Computed values

Calculations on IrCoGeSi (P21) with DFT-PBE yield a volume of 13.1 Å³ per atom. With DFT-PBEsol, we obtain for a neutral S vacancy (site 5 of 6) in CdZn5S6 (P3m1) (36-atom cell, from the pure elements) a formation energy of 3.70 eV. With DFT (LDA), we obtain for a sheet of Hf2S3Se (Cm) (2 layers) an electron effective mass of 0.38 electron masses. With optB88-vdW, we obtain for a neutral As-site vacancy (V_As) (next to 2 Ga and 2 In) in InGa2As3 (Cm, #8) (30-atom cell, chemical potentials of the pure elements) (remark: doubtful: it includes the strain energy of another functional's geometry) a formation energy of 2.28 eV. With DFT-PBE, we obtain for a neutral Hf-site vacancy (V_Hf) (site 1 of 2) in HfZrN2 (P-3m1, #164) (36-atom supercell) a density of states within about 0.4 eV of the Fermi level of 0.269 states/eV per atom. With DFT-r2SCAN, we obtain for a neutral S-on-Ag antisite defect (S_Ag) in Na3AgS2 (Ibam, #72) (24-atom supercell) a theoretical widest gap near the Fermi level of 1.989 eV and a theoretical gap between filled and empty levels of 0.486 eV. With optB86b-vdW, we obtain for a neutral Ge vacancy (site 4 of 5) in SiGe5N8 (Pm) (42-atom cell, from the pure elements) (remark: doubtful: it includes the strain energy of another functional's geometry) a formation energy of 8.79 eV. Calculations on C replacing Ga (C_Ga) (site 2 of 4) in Ga4Se3S (P3m1, #156) (on 1 of 16 sublattice sites) with PBE+D3(BJ) yield a substitution energy of 4.70 eV. Calculations on the (010) Bi3SbSeTe5 surface (Cm, #8) (8.6 Å thick) with DFT-PBE yield an ionization energy of 4.99 eV. Calculations on Ti replacing In (Ti_In) (next to 2 As and 2 Sb) in In2Al2AsSb3 (Pmm2, #25) (on 1 of 8 sublattice sites) with DFT (LDA) yield a net spin moment of the cell of 0.933 μB and a largest spin moment on one atom of 0.824 μB. Calculations on the (001) marcasite FeS2 surface (5.1 Å thick) with DFT-PBE (remark: doubtful) yield a work function of 4.92 eV. Calculations on P substituting for C in zinc-blende GeC (F-43m) (25% P) with PBEsol+D3(BJ) (remark: doubtful) yield a net spin moment of the cell of 0.333 μB and a largest spin moment on one atom of 0.029 μB. Calculations on a neutral Zr-on-Ge antisite in HfZrGeTiO8 (I-4) (60-atom cell) with DFT-r2SCAN yield a theoretical widest gap near the Fermi level of 3.672 eV and a theoretical gap between filled and empty levels of 3.672 eV. Calculations on NiCuAl3 (P3m1, #156) with DFT-PBEsol yield a density of states within about 0.2 eV of the Fermi level of 0.198 states/eV per atom. With DFT (LDA), we obtain for the (11-20) IrCu surface (P-6m2, #187) (8.0 Å thick) a density of states within about 0.2 eV of the Fermi level of 1.104 states/eV per atom. With PET-OMat-S (machine-learned potential), we obtain for SnSi3Ge4 (P-43m, #215) an energy of mixing from SiGe and SnGe in the F-43m structure of 39.66 meV/atom. With DFT-PBE, we obtain for a two-dimensional structure of GeSe a theoretical band gap of 1.14 eV. Calculations on Au4Ag (R-3m, #166) with DFT-PBE yield a volume of 17.9 Å³ per atom. With MACE-MPA-0 (machine-learned potential), we obtain for YCu2 (Imma, #74) a formation energy of -0.27 eV per atom. Calculations on Zn3HgS4 (P-43m) with PBE+D3 yield a formation energy of -0.72 eV per atom. With DFT-HSE06, we obtain for trigonal LiNbO3 a theoretical widest gap near the Fermi level of 4.931 eV and a theoretical gap between filled and empty levels of 4.931 eV. Experiment gives it a band gap of 4.0 eV (approximate value). With DFT-PBE, we obtain for the (10-10) surface of ZrTa2C3 (P-3m1) (8.3 Å film) a work function of 4.59 eV. With PET-MAD-S 1.6 (machine-learned potential), we obtain for Ge replacing Si (Ge_Si) (3-fold site) in SiSn (Ama2, #40) (on 1 of 16 sublattice sites) a substitution energy of -0.30 eV. Calculations on the (11-20) Al2NP surface (P3m1, #156) (6.9 Å thick) with LAK yield a theoretical band gap of 2.20 eV.